PBEsol predicts that AmOCl (P4/nmm) (+1.5% uniaxial strain along [110]) has a mean transverse strain ε_trans of -0.479 %. r2SCAN gives NbC (P-6m2) (-1.6% uniaxial strain along [0001]) a mean transverse strain ε_trans of 0.356 %. r2SCAN gives MgTaCo4Ga2 (P4/mmm) (+2.25% uniaxial strain along [110]) a mean transverse strain ε_trans of -0.815 %. r2SCAN gives palmierite-type Sr3V2O8 (-1.5% uniaxial strain along [1-100]) a mean transverse strain ε_trans of 0.411 %. r2SCAN predicts that ZrAl3-type Pd3In (I4/mmm) (+0.5% uniaxial strain along [001]) has a mean transverse strain ε_trans of -0.216 %. r2SCAN gives Ru5RhPt2 (P3m1) (+0.75% uniaxial strain along [11-20]) a mean transverse strain ε_trans of -0.210 %. HSE06 gives CaInVF6 (P312) (+1% uniaxial strain along [0001]) a mean transverse strain ε_trans of -0.186 %. r2SCAN predicts that Ti2VNi3 (R-3m) (+1% uniaxial strain along [1-100]) has a mean transverse strain ε_trans of -0.264 %. r2SCAN gives InMnVF6 (P312) (-2.4% uniaxial strain along [11-20]) a mean transverse strain ε_trans of 1.676 %. r2SCAN predicts that TaRh2Al (P4/mmm) (-1% uniaxial strain along [110]) has a mean transverse strain ε_trans of 0.341 %. PBEsol predicts that Eu2AgAuAs2 (P-6m2) (+3% uniaxial strain along [1-100]) has a mean transverse strain ε_trans of -1.062 %. r2SCAN+rVV10 gives NbW3Se5Te3 (P3m1) (-3% uniaxial strain along [0001]) a mean transverse strain ε_trans of 0.219 %. r2SCAN gives Zr3Pd2NiAl3 (P-62m) (+1% uniaxial strain along [11-20]) a mean transverse strain ε_trans of -0.336 %. r2SCAN gives TaNbW2Co8 (P3m1) (-3% uniaxial strain along [1-100]) a mean transverse strain ε_trans of 0.878 %. r2SCAN+D3(BJ) gives In2S2Te (R3m) (-2.25% uniaxial strain along [0001]) a mean transverse strain ε_trans of 0.391 %. r2SCAN gives Ag12NiIn3 (P4/mmm) (-1.2% uniaxial strain along [001]) a mean transverse strain ε_trans of 0.543 %.